DFT results

monoclinic C10H21NO3 in P21
functional: r2SCAN+rVV10
effective mass of electrons along the crystallographic b axis: 1.6 m₀
electron effective mass at 9° from [101]: 1.9 m₀
electron effective mass at 10° from [10−1]: 4.0 m₀

rhombohedral Ba3GeO5 in R3m
functional: r2SCAN meta-GGA
mn* parallel to the (001) plane: 0.46 m₀
electron effective mass along c: 0.48 m₀

triclinic CuTc2O8 in P-1
functional: r2SCAN+rVV10
electron effective mass at 2° from the a axis: 4.3 m₀
me* at 2° from c: 47 m₀

orthorhombic BaLa2NiO5 in Immm
functional: r2SCAN+U
electron effective mass along c: 0.60 m₀
effective mass of electrons along the crystallographic b axis: 0.95 m₀
electron mass parallel to the a-axis: 2.0 m₀

orthorhombic HPOF2 in Pbca
functional: r2SCAN+rVV10
effective mass of electrons along the crystallographic b axis: 1.1 m₀
electron mass parallel to the a-axis: 1.3 m₀
electron effective mass along c: 1.7 m₀

monoclinic Li4ZrRuO6 in C2
functional: r2SCAN meta-GGA
effective mass of electrons along the crystallographic b axis: 2.9 m₀
electron mass parallel to the a-axis: 4.2 m₀

CuCoGaO4 in Imma
functional: r2SCAN+U
effective mass of electrons along the crystallographic b axis: 1.1 m₀
electron mass parallel to the a-axis: 2.3 m₀
electron effective mass along c: 4.4 m₀

BaYCuO3 in Cmcm
functional: r2SCAN meta-GGA
electron mass parallel to the a-axis: 0.67 m₀
electron effective mass along c: 3.1 m₀
effective mass of electrons along the crystallographic b axis: 11 m₀